Computed values

| Crystal | Space group | Method | Result |
|---|---|---|---|
| GaSi2HS | R3m | r2SCAN+rVV10 | electron mass m* in the basal (ab) plane 0.22 mₑ; effective electron mass in the c direction 0.39 mₑ |
| PuI2Br6 | C2/c | r2SCAN+rVV10 | closest Pu–Br contact distance 2.64 Å; closest I–Br contact distance 2.70 Å |